- ordered In0.5Ga0.25Al0.25Sb0.25As0.75 in Cm, #8: DFT (PBEsol) mean distance from Sb to its 4 nearest neighbours 2.702 Å, mean distance from As to its 4 nearest neighbours 2.566 Å
- Ga2AlSb3 in Cm: DFT (PBEsol) mean distance from Sb to its 4 nearest neighbours 2.655 Å
- In2Al5AsSb6 in Cm, #8: DFT (PBEsol) mean distance from Sb to its 4 nearest neighbours 2.708 Å
- ordered In0.2Ga0.4Al0.4Sb in Cm, #8: DFT (PBE) mean distance from Sb to its 4 nearest neighbours 2.725 Å
- In3Al3P3Sb2As in Pmm2, #25: DFT (PBE) mean distance from Sb to its 4 nearest neighbours 2.750 Å
- In2GaAl3Sb5As in Cm, #8: DFT (r2SCAN) mean distance from Sb to its 4 nearest neighbours 2.719 Å, mean distance from As to its 4 nearest neighbours 2.574 Å
- In4GaSb2As3 in Cm: DFT (PBEsol) mean distance from Sb to its 4 nearest neighbours 2.764 Å, mean distance from As to its 4 nearest neighbours 2.622 Å
- In2Al5AsSbP5 in Cm, #8: DFT (PBEsol) mean distance from Sb to its 4 nearest neighbours 2.642 Å, mean distance from P to its 4 nearest neighbours 2.441 Å